r2SCAN on HSE06 geometries run on wurtzite ZnO, Mg incorporated on the Zn sublattice adjacent to a vacant Zn site, charge 0, spin 1, about C1 symmetry, nucleus: Zn with 4 O at 1.94 to 2.01 Å, 5.31 Å from the atom with the most spin (remark: the isotropic part lacks core polarization) finished: isotropic ⁶⁷Zn hyperfine coupling a = -9.44 MHz, axial ⁶⁷Zn hyperfine coupling b (A∥ = a + 2b) = -0.94 MHz